crystal & case & theory & remark & E_rel (rutile reference) [meV per formula unit] \\
\hline
α-PbO2-type polymorph of TiO2 with 2 Al-for-Ti and 2 Cl-for-O substitutions in 8 f.u. & fully optimized lattice, most stable atomic arrangement found & PBEsol & the same calculation in r2SCAN+rVV10 missed its lab check; the α-PbO2-type cell is partly reconstructed; these methods wrongly put other TiO2 phases below rutile; the α-PbO2-type cell's phonons weren't tested & -5.3 \\
α-PbO2-type TiO2 with 1 V for Ti and 1 N for O in 16 formula units & lowest arrangement found, stress-free & PBEsol & the same calculation in r2SCAN+rVV10 missed its lab check; these methods wrongly put other TiO2 phases below rutile; the α-PbO2-type cell's phonons weren't tested & -17.0 \\
anatase TiO2 with 1 Sr for Ti and 2 Ta for Ti in 16 formula units & lowest arrangement found, stress-free & r2SCAN+rVV10 & this method missed its lab check; the rutile cell can't hold a distortion that may lower it; these methods wrongly put other TiO2 phases below rutile & -5.3 \\
TiO2:Sc,Mo (α-PbO2 type, 2 Sc_Ti + 1 Mo_Ti per 16 f.u.) & fully optimized lattice, most stable atomic arrangement found & r2SCAN+rVV10 & this method missed its lab check; the rutile cell can't hold a distortion that may lower it; these methods wrongly put other TiO2 phases below rutile; the α-PbO2-type cell's phonons weren't tested & -39.8 \\
α-PbO2-type polymorph of TiO2 with 1 Zn-for-Ti and 2 F-for-O substitutions in 16 f.u. & fully optimized lattice, most stable atomic arrangement found & HSE06 on r2SCAN+rVV10 geometries & the same calculation in r2SCAN+rVV10 missed its lab check; these methods wrongly put other TiO2 phases below rutile; the α-PbO2-type cell's phonons weren't tested & 5.0 \\